{"compound": "wolframite InTaO4", "space_group": "P2/c", "system": "Mo substituting for Ta, 1 in 4", "method": "DFT-HSE06", "lattice constant a [Å]": 4.842, "lattice constant b [Å]": 5.794, "lattice constant c [Å]": 5.133, "mean distance from the doped site to its 6 nearest neighbours [Å]": 1.976, "change in volume per atom [%]": -0.567}
{"compound": "galena (PbS)", "space_group": "Fm-3m", "system": "Ir substituting for Pb, 6.25% Ir", "method": "r2SCAN+rVV10", "lattice constant a [Å]": 5.891, "mean distance from the doped site to its 6 nearest neighbours [Å]": 2.487, "change in volume per atom [%]": -2.746}